gaseous GaF3(CO), name: carbonyltrifluorogallium; binary-encounter-Bethe (BEB) theory on Hartree-Fock orbitals with an ωB97M-V threshold (remark: not checked against measurements; its ionization threshold is unsure); total ionisation cross section σ_ion for 15 eV electrons: 0.0546 Å²